Simulation summary

At the GGA-PBEsol level, Cs$_2$TeO$_2$F$_4$ (C2/m, no. 12) shows an atomic volume of 19.3 A^3/atom.